Relaxed structures from a DFT study of Sb on Si's site near the interface of Si4O5N2 on Si(001)

They can include metastable forms and reference structures, such as a clean host or a free molecule. Learned potentials proposed many of the starting structures, and made any amorphous part.

A periodic cell (H6N22O54SbSi153, charge +1), relaxed in r2SCAN:
236
Lattice="11.5491 0 0 0 11.5491 0 -0.5436 -0.5228 28.8671" pbc="T T T"
O 10.872 7.417 0.182
O 3.304 11.34 0.312
O 0.414 11.372 0.282
Si 9.252 3.488 0.358
Si 10.326 11.396 0.48
O 5.12 6.029 0.588
Si 4.945 11.251 0.609
Si 2.133 3.585 0.732
Si 4.566 7.55 0.653
Si 5.128 3.296 0.792
Si 2.273 7.616 1.03
Si 9.444 7.612 1.042
O 9.837 4.776 1.079
Si 1.857 11.375 1.12
O 5.571 8.08 1.823
Si 9.569 1.666 1.853
Si 5.476 5.239 2.019
Si 9.56 9.682 2.001
Si 5.465 1.473 2.106
Si 1.819 5.572 2.077
Si 1.869 1.831 2.273
Si 5.538 9.672 2.276
Si 9.509 5.787 2.392
Si 1.827 9.454 2.385
Si 7.546 1.74 3.26
Si 11.382 1.906 3.429
Si 7.422 5.601 3.396
Si 7.609 9.686 3.398
Si 3.688 5.581 3.531
Si 11.36 9.505 3.536
Si -0.048 5.671 3.567
Si 3.722 1.729 3.661
Si 3.703 9.581 3.741
Si 7.516 3.667 4.739
Si 7.531 7.624 4.697
Si 11.372 -0.058 4.805
Si 7.586 -0.046 4.833
Si 3.718 3.701 4.929
Si 11.392 3.745 4.891
Si 3.73 7.538 4.889
Si 11.405 7.596 4.906
Si 3.664 11.452 5.069
Si 5.67 -0.104 6.244
Si 9.484 -0.078 6.204
Si 5.661 3.687 6.225
Si 9.425 3.721 6.18
Si 1.79 7.584 6.239
Si 5.675 7.574 6.189
Si 9.421 7.564 6.161
Si 1.687 -0.083 6.267
Si 1.767 3.701 6.255
Si 9.451 9.508 7.528
Si 1.742 1.804 7.631
Si 5.641 1.787 7.608
Si 9.464 1.814 7.586
Si 5.669 5.644 7.557
Si 1.762 5.652 7.592
Si 9.43 5.652 7.552
Si 1.739 9.518 7.569
Si 5.646 9.495 7.563
Si 3.696 1.772 8.935
Si 3.717 5.649 8.922
Si 11.367 5.648 8.933
Si 3.678 9.523 8.889
Si 7.553 9.51 8.93
Si 11.371 9.505 8.914
Si 7.548 1.775 8.956
Si 11.377 1.795 8.968
Si 7.546 5.647 8.959
Si -0.165 -0.145 10.321
Si 3.68 -0.147 10.299
Si 7.535 -0.142 10.334
Si -0.166 3.711 10.3
Si 3.698 3.695 10.269
Si 7.532 3.698 10.282
Si -0.165 7.603 10.277
Si 3.675 7.612 10.258
Si 7.543 7.597 10.289
Si 1.781 3.669 11.638
Si 5.609 3.697 11.634
Si 9.445 3.655 11.62
Si 9.473 7.617 11.634
Si 5.594 7.671 11.615
Si 1.775 -0.16 11.69
Si 5.579 -0.146 11.675
Si 9.466 -0.143 11.69
Si 1.758 7.57 11.655
Si 9.485 5.623 12.843
Si 5.544 5.704 12.849
Si 5.573 1.771 13.02
Si 1.761 5.596 12.962
Si 1.754 1.764 13.06
Si 9.448 1.772 13.058
Si 1.81 9.47 13.078
Si 5.623 9.532 13.115
Si 9.454 9.503 13.078
Si 7.52 5.78 14.044
Si -0.211 5.438 14.244
Si 3.699 5.674 14.305
Si -0.181 1.711 14.437
Si 7.485 1.73 14.383
Si 3.683 1.817 14.434
Si -0.146 9.422 14.396
Si 3.717 9.462 14.524
Si 7.561 9.629 14.517
Si 7.327 3.861 15.285
Si -0.127 7.363 15.519
Si 7.525 7.552 15.591
Si 3.614 3.807 15.743
Si -0.187 -0.236 15.804
Si 3.741 -0.098 15.809
Si -0.266 3.611 15.831
Si 3.733 7.474 15.864
Si 7.619 -0.012 16.055
Si 9.064 3.849 16.747
Si 5.622 4.445 16.799
Si 9.482 7.075 16.762
Si 5.771 6.798 16.941
Si 1.685 6.86 16.906
Si 1.749 0.194 17.001
H 1.732 1.692 17.008
Si 1.7 4.364 17.054
Si 5.578 -0.048 17.311
N 9.281 5.421 17.403
Si 9.671 -0.049 17.469
O 8.301 2.752 17.783
O 1.369 7.803 18.216
O 5.359 10.104 18.211
O 6.039 3.951 18.346
N 5.643 1.339 18.429
N 9.758 7.625 18.401
O 9.444 10.224 18.449
O 10.232 1.091 18.54
O 1.972 3.715 18.547
O 6.254 6.974 18.506
Si 6.895 2.594 18.606
Si 9.684 6.001 18.938
Si 1.837 -0.058 19.325
Si 9.363 8.923 19.403
O 11.108 5.432 19.464
Si 4.416 9.927 19.548
N 3.548 -0.116 19.608
O 3.408 8.65 19.558
Si 1.799 8.355 19.662
Si 4.525 1.31 19.784
N 1.036 1.479 19.938
Si 7.112 7.055 19.878
Si 10.862 1.3 20.038
Si 1.907 3.034 20.02
N 7.781 8.653 20.011
N 1.164 9.975 19.974
O 7.389 2.308 20.114
N 8.462 5.921 20.112
N 3.47 2.518 20.562
O 1.331 7.098 20.675
O 10.356 9.003 20.737
O 7.545 -0.316 20.81
Si 0.426 5.693 20.816
O 5.395 9.692 20.817
O 10.629 -0.022 20.941
O 10.121 2.48 20.877
H 6.13 6.825 20.938
O 1.304 4.285 20.973
Si 6.999 9.73 21.067
Si -0.095 10.151 21.126
Si 7.023 1.168 21.232
N 5.345 1.142 21.344
Si 8.987 5.635 21.711
N 10.719 5.853 22.032
H 2.869 0.523 22.078
Si 3.855 1.607 22.061
Si 9.211 2.667 22.226
O 8.584 4.149 22.201
O 7.969 1.638 22.457
O 8.09 6.673 22.576
O 7.301 9.255 22.606
O 0.628 10.214 22.586
Si 7.218 7.802 23.316
O 5.632 7.404 23.377
O 10.132 2.477 23.535
O 3.918 2.041 23.638
Si 10.914 6.142 23.719
H 1.173 4.668 23.769
O 10.749 7.723 24.086
Si 1.024 10.808 24.056
O 2.488 -0.086 24.348
N 0.804 5.433 24.321
O 3.204 8.071 24.339
O -0.031 0.429 24.361
H 7.038 4.402 24.354
O 9.618 5.507 24.501
Si 4.691 7.513 24.685
Si 10.535 1.597 24.812
Si 3.552 1.022 24.89
N 7.821 7.741 24.931
N 0.863 9.464 25.095
N 7.089 4.94 25.21
Si 8.356 6.087 25.341
Si 10.877 8.777 25.313
O 4.883 0.237 25.384
O 4.574 6.04 25.4
O 9.766 9.944 25.387
Si 2.167 8.479 25.539
O 9.271 0.958 25.628
O -0.223 2.615 25.804
N 5.363 8.63 25.811
Si 1.284 5.536 25.966
Si 7.046 8.835 26.03
N 7.269 10.56 26.011
O 3.011 1.921 26.129
Si 5.697 5.151 26.185
O 1.753 7.062 26.215
Si 8.898 11.035 26.224
O 2.386 4.441 26.401
Si 5.895 -0.108 26.615
O 10.823 8.009 26.734
O 2.927 9.352 26.656
N 5.029 3.675 26.769
Si 3.333 3.273 26.995
N -0.069 5.34 27.038
N 8.845 6.147 26.988
Si 4.428 9.093 27.162
O 6.431 1.281 27.256
Sb 10.648 3.539 27.34
O 6.275 6.004 27.459
Si 10.417 6.625 27.453
O 7.429 8.379 27.551
O 9.224 11.028 27.825
Si 5.995 2.726 27.861
N 5.079 10.53 27.861
Si 7.587 6.803 27.985
O 4.373 7.877 28.206
O 7.446 3.358 28.312
O 0.41 2.775 28.51
H 1.197 7.299 28.539
N 3.09 2.996 28.709

A periodic cell (H6N22O54SbSi153, charge +1), relaxed in r2SCAN:
236
Lattice="11.5491 0 0 0 11.5491 0 -0.5436 -0.5228 28.8671" pbc="T T T"
O 10.871 7.366 0.151
Si 9.343 4.089 0.259
O 0.423 11.155 0.322
O 3.282 11.242 0.383
Si 2.154 3.835 0.469
O 5.174 6.047 0.545
Si 10.332 11.207 0.549
Si 4.585 7.556 0.613
Si 4.935 11.256 0.642
Si 5.165 3.339 0.72
O 9.589 2.583 0.752
Si 9.419 7.447 0.996
Si 2.295 7.543 1.011
O 1.555 2.478 1.09
Si 1.839 11.118 1.195
O 5.578 8.077 1.792
Si 9.598 1.451 1.969
Si 5.468 5.241 1.987
Si 9.535 9.486 2.032
Si 5.444 1.507 2.068
Si 1.827 5.541 2.078
Si 9.4 5.496 2.159
Si 5.549 9.652 2.294
Si 1.712 1.494 2.425
Si 1.828 9.255 2.464
Si 7.54 1.646 3.273
Si 7.397 5.527 3.37
Si 11.4 5.465 3.413
Si 7.601 9.601 3.436
Si 3.698 5.544 3.522
Si 3.687 1.714 3.622
Si 11.293 1.681 3.61
Si 11.332 9.348 3.566
Si 3.719 9.516 3.765
Si 7.497 3.589 4.727
Si 7.507 7.533 4.7
Si 11.344 7.393 4.843
Si 11.364 3.635 4.893
Si 3.695 3.66 4.923
Si 3.716 7.476 4.91
Si 11.335 11.288 4.916
Si 7.547 11.429 4.86
Si 3.641 11.418 5.049
Si 5.644 3.63 6.219
Si 9.398 3.656 6.184
Si 1.738 7.469 6.204
Si 5.659 7.486 6.206
Si 9.394 7.459 6.16
Si 1.744 3.649 6.253
Si 1.687 11.37 6.294
Si 5.634 11.374 6.255
Si 9.428 11.365 6.258
Si 9.416 9.403 7.55
Si 1.722 1.739 7.624
Si 5.62 1.728 7.607
Si 9.445 1.746 7.592
Si 1.745 5.58 7.607
Si 5.649 5.57 7.578
Si 9.402 5.573 7.573
Si 1.716 9.41 7.561
Si 5.614 9.421 7.57
Si 3.676 1.719 8.934
Si 3.698 5.59 8.94
Si 11.348 5.593 8.945
Si 3.65 9.437 8.894
Si 7.52 9.435 8.945
Si 11.351 9.443 8.915
Si 7.527 1.722 8.961
Si 11.361 1.744 8.97
Si 7.524 5.586 8.983
Si 3.682 3.638 10.28
Si 7.515 3.64 10.299
Si -0.178 3.66 10.309
Si 7.518 7.538 10.314
Si -0.179 7.552 10.289
Si 3.659 7.552 10.283
Si 3.657 11.341 10.29
Si -0.179 11.352 10.32
Si 7.517 11.351 10.335
Si 1.767 3.631 11.649
Si 9.434 3.615 11.631
Si 5.593 3.653 11.648
Si 5.575 7.628 11.64
Si 9.459 7.582 11.646
Si 1.76 -0.198 11.693
Si 5.559 -0.189 11.674
Si 9.452 -0.181 11.692
Si 1.741 7.533 11.673
Si 9.476 5.589 12.851
Si 5.53 5.663 12.865
Si 5.559 1.73 13.03
Si 1.751 5.561 12.974
Si 1.744 1.73 13.068
Si 9.44 1.736 13.066
Si 1.797 9.443 13.093
Si 5.611 9.503 13.128
Si 9.446 9.475 13.089
Si 7.512 5.759 14.049
Si -0.219 5.423 14.255
Si 3.687 5.651 14.32
Si -0.187 1.697 14.447
Si 7.478 1.708 14.392
Si 3.671 1.796 14.446
Si -0.158 9.415 14.417
Si 3.707 9.448 14.539
Si 7.554 9.617 14.528
Si 7.324 3.845 15.291
Si -0.129 7.352 15.529
Si 7.523 7.537 15.591
Si -0.186 -0.234 15.828
Si 3.737 -0.11 15.828
Si -0.268 3.604 15.839
Si 3.607 3.791 15.76
Si 3.728 7.46 15.872
Si 7.628 -0.02 16.072
Si 9.065 3.854 16.75
Si 5.619 4.442 16.804
Si 9.481 7.076 16.771
Si 5.771 6.796 16.949
Si 1.682 6.869 16.925
Si 1.75 0.191 17.028
H 1.738 1.69 17.024
Si 1.694 4.367 17.066
Si 5.587 -0.039 17.318
N 9.275 5.423 17.416
Si 9.686 -0.017 17.503
O 8.304 2.755 17.779
O 1.379 7.841 18.222
O 5.364 10.117 18.22
N 5.66 1.352 18.431
O 6.045 3.963 18.352
N 9.763 7.633 18.407
O 6.263 6.987 18.509
O 9.493 10.241 18.467
O 10.226 1.137 18.576
Si 6.906 2.61 18.612
O 1.959 3.719 18.558
Si 9.683 6.009 18.948
Si 1.841 -0.037 19.358
Si 9.387 8.937 19.413
O 11.112 5.441 19.465
N 3.557 -0.09 19.619
O 3.418 8.676 19.576
Si 4.426 9.952 19.561
Si 1.808 8.381 19.676
Si 4.541 1.334 19.783
Si 7.119 7.086 19.883
N 1.038 1.497 19.974
Si 1.912 3.051 20.037
N 7.793 8.686 20.002
N 1.177 9.997 20.019
Si 10.86 1.332 20.08
O 7.415 2.355 20.119
N 8.463 5.945 20.126
N 3.484 2.546 20.558
O 1.348 7.114 20.673
O 7.569 -0.263 20.78
Si 0.433 5.718 20.813
O 10.373 9.013 20.755
O 5.418 9.733 20.822
O 10.598 -0.013 20.93
H 6.133 6.869 20.942
O 10.165 2.498 20.984
O 1.311 4.31 20.983
Si 7.026 9.785 21.049
Si 7.054 1.215 21.235
Si -0.101 10.185 21.153
N 5.373 1.18 21.335
Si 8.995 5.681 21.73
N 10.73 5.919 22.021
H 2.907 0.559 22.087
Si 3.889 1.645 22.055
O 8.607 4.196 22.239
Si 9.234 2.711 22.321
O 7.985 1.675 22.478
O 8.096 6.741 22.573
O 7.357 9.341 22.588
O 0.587 10.345 22.624
O 5.647 7.538 23.346
Si 7.243 7.895 23.304
O 3.975 2.093 23.623
O 10.081 2.563 23.688
H 1.235 4.811 23.715
Si 10.944 6.25 23.695
O 10.78 7.83 24.078
Si 1.004 10.939 24.091
O 2.498 -0.002 24.34
H 7.089 4.482 24.281
N 0.859 5.57 24.269
O 3.223 8.22 24.303
O -0.009 0.579 24.468
O 9.655 5.614 24.47
Si 4.697 7.629 24.648
Si 3.578 1.089 24.875
N 7.836 7.84 24.918
Si 10.526 1.711 24.982
N 7.102 5.055 25.114
N 0.863 9.582 25.112
O 4.57 6.131 25.313
Si 8.38 6.178 25.293
Si 10.886 8.873 25.32
O 4.889 0.318 25.434
O 9.767 10.03 25.4
Si 2.191 8.618 25.513
O 9.287 1.019 25.784
N 5.373 8.706 25.813
Si 1.334 5.677 25.911
O -0.259 2.708 26.009
Si 7.054 8.917 26.032
O 3.006 2.035 26.062
Si 5.715 5.254 26.082
N 7.277 10.641 26.054
O 1.808 7.194 26.185
Si 8.912 -0.471 26.311
O 2.427 4.563 26.348
O 2.953 9.486 26.632
Si 5.916 -0.015 26.662
N 5.084 3.765 26.678
O 10.829 8.1 26.739
Si 3.401 3.386 26.882
N 8.848 6.233 26.937
N -0.012 5.48 26.969
Si 4.436 9.176 27.159
O 6.471 1.384 27.274
O 6.254 6.123 27.358
Si 10.419 6.689 27.4
O 7.435 8.452 27.556
Sb -0.417 3.665 27.692
Si 6.089 2.875 27.803
Si 7.581 6.863 27.926
N 5.084 10.6 27.894
O 9.233 10.944 27.905
O 7.51 3.63 28.146
O 4.329 7.949 28.197
H 1.179 7.279 28.549
N 3.137 3.1 28.588

A periodic cell (H6N22O54SbSi153, charge +1), relaxed in r2SCAN:
236
Lattice="11.5491 0 0 0 11.5491 0 -0.5436 -0.5228 28.8671" pbc="T T T"
O 10.939 7.348 0.192
O 0.373 11.291 0.322
O 3.255 11.309 0.358
Si 10.282 11.394 0.528
Si 9.405 3.734 0.647
O 5.166 6.05 0.595
Si 4.606 7.566 0.647
Si 4.907 11.267 0.63
Si 2.319 3.958 0.697
Si 5.166 3.337 0.791
Si 9.483 7.453 1.022
Si 2.306 7.635 0.99
O 1.539 2.643 1.099
Si 1.804 11.221 1.164
Si 9.497 1.711 1.898
O 5.548 8.087 1.863
Si 5.476 5.261 2.041
Si 9.524 9.569 1.992
Si 5.396 1.495 2.113
Si 1.773 5.699 2.137
Si 9.37 5.496 2.211
Si 5.52 9.683 2.305
Si 1.653 1.584 2.408
Si 1.793 9.35 2.435
Si 7.498 1.706 3.289
Si 7.395 5.594 3.43
Si 7.592 9.649 3.42
Si 11.345 5.54 3.475
Si 3.685 5.589 3.546
Si 11.3 9.419 3.55
Si 3.623 1.749 3.637
Si 11.215 1.762 3.562
Si 3.678 9.573 3.759
Si 7.475 7.6 4.722
Si 7.464 3.64 4.752
Si 7.524 -0.076 4.85
Si 3.66 3.697 4.937
Si 11.342 3.677 4.904
Si 3.684 7.537 4.918
Si 11.325 7.478 4.86
Si 11.301 11.367 4.887
Si 3.597 -0.09 5.064
Si 5.612 3.67 6.233
Si 9.374 3.695 6.195
Si 1.712 7.524 6.218
Si 5.629 7.545 6.216
Si 9.37 7.514 6.171
Si 5.608 11.416 6.247
Si 1.715 3.68 6.268
Si 1.64 11.419 6.294
Si 9.405 11.41 6.251
Si 1.7 1.773 7.638
Si 5.596 1.762 7.61
Si 9.426 1.782 7.596
Si 1.719 5.622 7.608
Si 5.621 5.617 7.578
Si 9.383 5.617 7.574
Si 1.689 9.461 7.57
Si 5.584 9.473 7.578
Si 9.397 9.452 7.555
Si 3.657 1.746 8.942
Si 3.674 5.625 8.941
Si 11.326 5.626 8.949
Si 3.625 9.48 8.901
Si 7.499 9.474 8.945
Si 11.328 9.477 8.925
Si 7.507 1.752 8.961
Si 11.339 1.774 8.979
Si 7.503 5.622 8.978
Si -0.194 -0.167 10.329
Si 3.642 -0.176 10.301
Si 7.502 -0.166 10.337
Si -0.195 3.69 10.311
Si 3.666 3.669 10.279
Si 7.5 3.671 10.293
Si 3.64 7.585 10.281
Si 7.502 7.571 10.309
Si 11.353 7.581 10.293
Si 9.416 3.638 11.629
Si 1.753 3.653 11.648
Si 5.581 3.677 11.642
Si 9.441 7.603 11.646
Si 5.561 7.652 11.636
Si 1.746 -0.176 11.7
Si 5.548 -0.167 11.677
Si 9.437 -0.159 11.695
Si 1.726 7.554 11.674
Si 9.463 5.608 12.85
Si 5.524 5.684 12.86
Si 5.554 1.753 13.025
Si 1.742 5.579 12.974
Si 1.735 1.751 13.069
Si 9.43 1.757 13.064
Si 1.79 9.46 13.094
Si 5.604 9.52 13.126
Si 9.434 9.492 13.088
Si 7.502 5.771 14.052
Si -0.229 5.429 14.249
Si 3.685 5.662 14.315
Si -0.196 1.705 14.444
Si 7.471 1.721 14.389
Si 3.669 1.81 14.438
Si -0.166 9.42 14.412
Si 3.703 9.458 14.537
Si 7.546 9.625 14.529
Si 7.321 3.854 15.292
Si -0.134 7.355 15.521
Si 7.52 7.546 15.597
Si -0.187 -0.231 15.82
Si 3.745 -0.098 15.816
Si -0.27 3.607 15.836
Si 3.611 3.799 15.754
Si 3.733 7.466 15.868
Si 7.629 -0.012 16.065
Si 9.065 3.85 16.748
Si 5.621 4.444 16.808
Si 9.481 7.072 16.769
Si 1.686 6.857 16.901
Si 1.757 0.206 17.005
H 1.734 1.704 16.999
Si 5.772 6.797 16.955
Si 1.699 4.362 17.058
Si 5.592 -0.035 17.311
N 9.275 5.418 17.412
Si 9.688 -0.034 17.496
O 8.313 2.748 17.782
O 1.385 7.819 18.202
O 5.377 10.113 18.203
N 5.667 1.347 18.434
O 6.052 3.958 18.353
N 9.771 7.622 18.405
O 6.267 6.982 18.516
O 9.481 10.224 18.456
O 10.239 1.096 18.584
Si 6.913 2.605 18.614
O 1.977 3.718 18.551
Si 9.691 5.999 18.944
Si 1.859 -0.044 19.326
Si 9.396 8.925 19.41
O 11.121 5.431 19.459
O 3.437 8.66 19.547
Si 4.439 9.942 19.542
N 3.571 -0.102 19.61
Si 1.827 8.367 19.645
Si 4.552 1.322 19.789
Si 7.13 7.074 19.886
N 1.06 1.486 19.952
Si 1.926 3.043 20.028
N 7.807 8.673 20.009
N 1.19 9.983 19.956
Si 10.889 1.299 20.077
O 7.413 2.348 20.124
N 8.475 5.932 20.127
N 3.495 2.534 20.562
O 1.366 7.106 20.654
O 10.395 9 20.738
O 7.579 -0.276 20.79
Si 0.449 5.712 20.801
O 5.425 9.72 20.806
O 10.167 2.478 20.935
H 6.148 6.858 20.949
O 10.675 -0.029 20.978
O 1.324 4.302 20.974
Si 7.031 9.771 21.047
Si -0.047 10.142 21.132
Si 7.062 1.205 21.241
N 5.38 1.164 21.345
Si 9.016 5.667 21.727
N 10.751 5.918 22.017
H 2.905 0.546 22.083
Si 3.891 1.629 22.061
O 8.651 4.176 22.239
Si 9.268 2.685 22.29
O 8.007 1.667 22.473
O 8.113 6.718 22.579
O 7.336 9.314 22.588
O 0.724 10.175 22.57
Si 7.244 7.867 23.299
O 5.66 7.471 23.37
O 3.971 2.065 23.635
O 10.18 2.505 23.61
H 1.306 4.805 23.66
Si 10.97 6.208 23.697
Si 1.101 10.802 24.036
O 10.8 7.771 24.131
O 0.019 0.406 24.276
H 7.135 4.464 24.348
N 0.84 5.455 24.278
O 3.246 8.114 24.347
O 2.553 -0.068 24.356
O 9.653 5.588 24.458
Si 4.734 7.564 24.69
Si 3.617 1.045 24.887
Si 10.652 1.572 24.85
N 7.85 7.836 24.909
N 0.923 9.495 25.111
N 7.153 5.044 25.177
Si 8.403 6.208 25.298
O 4.945 0.277 25.405
O 4.637 6.089 25.401
Si 10.941 8.818 25.368
O 9.801 9.949 25.452
O 9.345 0.942 25.615
Si 2.209 8.489 25.556
N 5.398 8.681 25.821
O -0.108 2.498 25.926
Si 1.307 5.54 25.933
Si 7.077 8.907 26.033
N 7.298 10.622 26.04
O 3.107 1.969 26.121
Si 5.779 5.213 26.172
O 1.806 7.062 26.204
O 2.483 4.496 26.323
Si 8.937 11.064 26.263
Si 5.934 -0.045 26.662
Sb 10.096 3.787 26.659
O 2.955 9.35 26.694
N 5.155 3.728 26.777
O 10.937 8.074 26.806
Si 3.45 3.352 26.909
N -0.066 5.328 26.939
N 8.923 6.27 26.937
Si 4.468 9.131 27.177
O 6.473 1.336 27.318
O 6.348 6.058 27.449
Si 10.523 6.651 27.447
O 7.468 8.442 27.552
O 9.215 -0.493 27.867
Si 6.134 2.809 27.925
N 5.077 10.582 27.889
Si 7.657 6.867 27.961
O 4.444 7.912 28.226
O 7.567 3.388 28.462
H 1.204 7.294 28.51
N 3.14 3.141 28.625
O 10.21 3.318 28.597

A periodic cell (H6N22O54SbSi153, net moment 1 μB), relaxed in r2SCAN:
236
Lattice="11.5491 0 0 0 11.5491 0 -0.5436 -0.5228 28.8671" pbc="T T T"
O 10.879 7.363 0.164
Si 9.398 4.167 0.269
O 0.429 11.184 0.335
Si 2.101 3.878 0.441
O 3.287 11.271 0.392
O 5.192 6.074 0.572
Si 4.592 7.577 0.634
Si 4.94 11.284 0.648
Si 10.338 11.258 0.562
Si 5.142 3.371 0.731
O 9.616 2.647 0.786
Si 9.433 7.451 1.007
Si 2.296 7.557 1.015
O 1.569 2.515 1.125
Si 1.844 11.151 1.208
O 5.56 8.1 1.834
Si 9.608 1.509 1.972
Si 5.46 5.263 2.018
Si 9.541 9.508 2.023
Si 5.441 1.538 2.078
Si 1.823 5.555 2.082
Si 9.353 5.51 2.196
Si 5.547 9.683 2.309
Si 1.717 1.528 2.44
Si 1.831 9.278 2.463
Si 7.542 1.688 3.276
Si 11.381 5.503 3.409
Si 7.377 5.579 3.414
Si 7.607 9.629 3.439
Si 3.678 5.58 3.535
Si 3.691 1.738 3.638
Si 11.296 1.708 3.625
Si 11.332 9.373 3.566
Si 3.714 9.545 3.777
Si 7.487 3.625 4.741
Si 7.485 7.574 4.729
Si 11.339 7.418 4.844
Si 7.545 -0.086 4.856
Si 3.691 3.692 4.929
Si 11.361 3.672 4.893
Si 3.714 7.506 4.925
Si 11.333 11.311 4.92
Si 3.637 11.445 5.062
Si 5.636 3.657 6.229
Si 9.394 3.681 6.187
Si 1.73 7.498 6.209
Si 5.646 7.53 6.232
Si 9.388 7.487 6.165
Si 1.738 3.674 6.256
Si 1.68 11.393 6.303
Si 5.634 11.398 6.26
Si 9.423 11.389 6.26
Si 1.715 1.763 7.628
Si 5.613 1.752 7.611
Si 9.44 1.769 7.593
Si 1.74 5.605 7.609
Si 5.641 5.598 7.584
Si 9.397 5.598 7.574
Si 1.709 9.433 7.57
Si 9.409 9.427 7.554
Si 5.604 9.456 7.59
Si 3.668 1.737 8.938
Si 3.691 5.612 8.944
Si 11.342 5.613 8.946
Si 3.639 9.462 8.906
Si 11.343 9.464 8.92
Si 7.522 1.741 8.963
Si 11.354 1.763 8.973
Si 7.519 5.606 8.984
Si 7.515 9.458 8.953
Si -0.187 -0.178 10.323
Si 3.646 -0.186 10.298
Si 7.512 -0.177 10.339
Si -0.186 3.678 10.31
Si 3.674 3.657 10.281
Si 7.509 3.658 10.298
Si -0.187 7.57 10.29
Si 3.651 7.571 10.286
Si 7.511 7.556 10.316
Si 1.759 3.644 11.649
Si 9.426 3.629 11.631
Si 5.586 3.667 11.646
Si 5.568 7.641 11.641
Si 9.452 7.595 11.647
Si 1.75 -0.183 11.698
Si 5.552 -0.175 11.676
Si 9.445 -0.166 11.695
Si 1.732 7.546 11.673
Si 9.468 5.601 12.85
Si 5.524 5.675 12.864
Si 5.553 1.743 13.028
Si 1.742 5.572 12.973
Si 1.734 1.744 13.07
Si 9.432 1.75 13.066
Si 1.788 9.454 13.092
Si 5.604 9.514 13.127
Si 9.437 9.486 13.089
Si 7.505 5.766 14.05
Si -0.229 5.426 14.254
Si 3.68 5.659 14.316
Si -0.198 1.703 14.447
Si 7.469 1.716 14.391
Si 3.664 1.804 14.442
Si -0.166 9.418 14.414
Si 3.699 9.454 14.535
Si 7.546 9.622 14.527
Si 7.316 3.851 15.289
Si -0.139 7.354 15.526
Si 7.516 7.543 15.593
Si -0.198 -0.233 15.821
Si 3.728 -0.105 15.82
Si -0.279 3.606 15.84
Si 3.597 3.796 15.754
Si 3.722 7.465 15.869
Si 7.616 -0.017 16.069
Si 9.053 3.853 16.751
Si 5.608 4.447 16.797
Si 9.474 7.073 16.772
Si 5.764 6.8 16.948
Si 1.676 6.863 16.913
Si 1.74 0.197 17.015
H 1.725 1.696 17.009
Si 1.686 4.365 17.062
Si 5.573 -0.04 17.313
N 9.266 5.421 17.415
Si 9.672 -0.031 17.494
O 8.289 2.751 17.779
O 1.375 7.83 18.21
O 5.354 10.114 18.212
O 6.029 3.964 18.344
N 5.638 1.351 18.424
N 9.76 7.628 18.406
O 6.255 6.985 18.507
O 9.473 10.227 18.456
O 10.217 1.111 18.571
Si 6.885 2.608 18.605
O 1.957 3.715 18.551
Si 9.675 6.005 18.95
Si 1.829 -0.044 19.34
Si 9.378 8.929 19.412
O 11.105 5.438 19.463
N 3.543 -0.1 19.608
O 3.412 8.666 19.566
Si 4.417 9.945 19.555
Si 1.802 8.371 19.664
Si 4.521 1.326 19.781
Si 7.111 7.081 19.885
N 1.027 1.49 19.957
Si 1.898 3.045 20.031
N 7.785 8.681 19.999
N 1.164 9.987 19.982
Si 10.851 1.313 20.074
O 7.38 2.355 20.114
N 8.455 5.943 20.123
N 3.468 2.537 20.556
O 1.34 7.108 20.662
O 10.369 9.007 20.746
O 7.552 -0.265 20.762
Si 0.422 5.713 20.817
O 5.409 9.725 20.813
O 10.122 2.487 20.931
H 6.118 6.863 20.937
O 10.621 -0.023 20.952
O 1.295 4.3 20.974
Si 7.018 9.781 21.046
Si -0.086 10.162 21.149
Si 7.028 1.208 21.225
N 5.349 1.16 21.33
Si 8.986 5.682 21.733
N 10.719 5.919 22.02
H 2.878 0.552 22.08
Si 3.867 1.631 22.057
O 8.589 4.191 22.215
Si 9.209 2.702 22.284
O 7.954 1.675 22.462
O 8.084 6.752 22.556
O 7.354 9.346 22.583
O 0.657 10.252 22.593
Si 7.244 7.902 23.312
O 5.649 7.551 23.355
O 3.964 2.074 23.622
O 10.086 2.529 23.609
Si 10.939 6.244 23.702
H 1.071 4.673 23.797
O 10.784 7.823 24.082
Si 1.032 10.883 24.065
O -0.029 0.501 24.319
H 7.087 4.476 24.306
N 0.849 5.548 24.258
O 3.236 8.224 24.322
O 2.51 -0.025 24.352
O 9.629 5.611 24.444
Si 4.712 7.642 24.669
Si 3.588 1.074 24.888
Si 10.613 1.7 24.894
N 7.845 7.851 24.918
N 7.095 5.071 25.123
N 0.876 9.556 25.122
O 4.582 6.152 25.337
Si 8.381 6.181 25.304
Si 10.9 8.844 25.349
O 4.915 0.312 25.424
O 9.785 10.004 25.447
Si 2.195 8.581 25.536
O 9.396 1.026 25.766
O -0.058 2.73 25.757
N 5.394 8.731 25.821
Si 1.306 5.627 25.919
Si 7.081 8.944 26.037
O 3.047 2.013 26.088
Si 5.719 5.266 26.108
N 7.309 10.672 26.059
O 1.799 7.149 26.172
Si 8.955 -0.441 26.315
O 2.446 4.545 26.311
Si 5.936 0.006 26.668
N 5.093 3.78 26.704
O 10.861 8.038 26.746
O 2.955 9.442 26.664
Si 3.407 3.387 26.897
N 8.855 6.235 26.939
N -0.02 5.395 26.979
Si 4.455 9.185 27.173
O 6.472 1.408 27.288
O 6.266 6.149 27.369
Si 10.444 6.62 27.418
Sb -0.447 3.487 27.612
O 7.463 8.471 27.555
Si 6.105 2.901 27.839
Si 7.602 6.879 27.932
N 5.089 10.622 27.897
O 9.243 10.99 27.917
O 7.514 3.654 28.188
O 4.379 7.97 28.227
N 3.124 3.132 28.601
H 1.185 7.302 28.551
